## Bi1 Cl1 H2 I3 Sc1 in P3m1
rVV10 results
me*: 0.90 m_e

## Cs2KInCl4 in Cm
EV93 results
me*: 1.21 m_e

## As4 S3 Se2 in C2/c, -3.6% strain along the [100] axis, no transverse cell relaxation
r²SCAN+D3(BJ) results
me*: 0.54 m_e

## Al1 Rb1 S2 in Ama2
DFT (PBEsol) results
me*: 0.36 m_e

## C4H12I4N2 in P-1
r²SCAN+D3(BJ) results
remark: doubtful
me*: 1.34 m_e

## CsTlCu2Br4 in I222
HSEsol results
remark: doubtful: this method may have relaxed the cell to another structure than the given one
me*: 0.69 m_e

## zinc metagermanate in P21/m
SCAN+rVV10 results
me*: 0.31 m_e

## C2H8N6NiS2 in P21/c, at p = 1 GPa
DFT (LDA) results
me*: 2.35 m_e

## tungsten disulphide in P-6m2, at p = 4.5 GPa
HSEsol results
me*: 0.50 m_e

## O8 Sb2 Sn1 Sr1 in C2/m
DFT (PBEsol) results
me*: 0.32 m_e

## Ge1 Pd1 S2 Se1 in C2/m, biaxial ε∥ = -0.75%, (010) plane
rev-vdW-DF2 results
me*: 0.34 m_e

## At1 I7 Zn4 in Cm
DFT (LDA) results
remark: doubtful
me*: 0.33 m_e